Compound & Case & Functional & Remark & Result \\
\hline
gaseous SnMe & name: methyltin & CCSD(T)//ωB97X-D3(BJ) & not checked against measurements & VIE 6.79 eV; AIE 6.78 eV; VEA 0.88 eV; electron affinity E(optimized neutral) − E(optimized anion) 0.92 eV; vertical detachment energy of the anion 0.95 eV \\
the aqueous cleavage of the Si-Si bond of Si(SiH3)F2-SiH3 (a cluster model of silicon) by F⁻ & 3 further explicit waters, etchant at 1 mol/L, associative path & PBE0-D3(BJ)/SMD//B3LYP-D4 & this method missed its lab check; the change with temperature is unreliable & base-10 logarithm of the per-bond Eyring rate in s⁻¹ at 80 °C and an etchant concentration of 1 mol L⁻¹ 2.7 \\
tetragonal (P42/nmc) Hf0.5Zr0.5O2 with S on 3.12% of the anion sites & stress-free, Hf$_{16}$Zr$_{16}$O$_{62}$S$_{2}$ SQS supercell, one configuration & PBEsol & not checked against measurements; the tetragonal cell is distorted, and is tetragonal only on average & pseudocubic short-axis length 5.100 angstrom; b$_{pc}$ (a$_{pc}$ ≤ b$_{pc}$ ≤ c$_{pc}$) 5.121 angstrom; pseudocubic long-axis length 5.231 angstrom \\
Co(cyclo[C(CHCH3)CHCHCHCH])(EtCp) adsorbed on Si-terminated CoSi2(111) & - & rev-vdW-DF2 & this method missed its lab check & formation energy E$_{f}$ with respect to solid cobalt and gaseous CH$_{4}$ and H$_{2}$ 13.05 eV \\
reaction Rh(C2H4)2Cp(g) + 5 (CH3)2NNH2(g) → Rh(s) + 5 CH3NCH2(g) + 2 C2H4(g) + 5 HCN(g) + 15/2 H2(g) & - & RPBE//rev-vdW-DF2 & this method missed its lab check, putting depositions too far uphill & ΔE$_{rxn}$ (electronic) 6.53 eV; Δ$_{r}$G at 200 °C, p$_{i}$ = 1 bar for every gas -5.33 eV; Δ$_{r}$G at 300 °C, p$_{i}$ = 1 bar for every gas -7.31 eV; Δ$_{r}$G at 400 °C, p$_{i}$ = 1 bar for every gas -9.31 eV \\
amorphous Al2O3 with 7.2 F per nm² & MoF6 adsorbed, 1.11 nm² cell & optB88-vdW//r²SCAN+rVV10 & not checked against measurements; a lower, reacted state exists; includes a rearrangement of the surface; one patch of a glass that a learned potential made; the slab has a lower form & energy change on adsorption of the intact molecule (negative if bound) -1.89 eV \\
reaction Mo(N(CH3)2)4* → Mo(N(CH3)2)3* + N(CH3)2* on Si-terminated tetragonal MoSi2(112) precovered with 15.7 Si per nm² & in-plane cell area 1.65 nm² & harmonic transition-state theory on rev-vdW-DF2 & this method missed its lab check on clean surfaces' barriers; the barrier may be too high, as the path starts above the reactants' lowest state; the search may have missed a lower arrangement of the layer; the layer is metastable & log10 of the reaction probability per incident gas molecule at 300 °C 0.0 \\
Sc$_{2}$O$_{3}$ with an amorphous structure & reaction Sc-O + H2O → Sc-OH + H-O of one molecule with one Sc-O bond, reactant geometry, molecule beside one Sc–O bond (2.02 Å) picked for low saddle-point energy, attacked Sc bound to 6 O, leaving O shared by 3 Sc, angles of 98° and 123° with this bond & r²SCAN+rVV10 & a learned potential made the glass; other bonds change too & QTAIM charge of the attacked Sc center 2.07 e; QTAIM charge of the leaving O atom -1.33 e; Bader charge on the O atom of the molecule -1.32 e; atoms-in-molecules (AIM) net charge of the transferred hydrogen 0.62 e \\